Ag2CuSbTe4 in I-42m, (112) surface
functional: r2SCAN+rVV10
surface energy: 0.36 J/m²

Sb2O3 in Fd-3m
functional: r2SCANh
formation energy: -1.40 eV per atom
measured: formation enthalpy = -708.8 kJ/mol (cubic, 298 K)